DFT results

When PdGaO2 (R-3m) is calculated with r2SCANh, the density is 7.73 g/cm³.